Calculated properties

transition-state theory on CCSD(T)//PBE0-D3(BJ) run on gas-phase reaction SiMe3(OMe) → SiHMe3 + HCHO (remark: not checked against measurements) finished: log10 k∞ (s⁻¹) at 200 °C = -22.9, log10 k∞ (s⁻¹) at 300 °C = -16.7, log10 k∞ (s⁻¹) at 400 °C = -12.3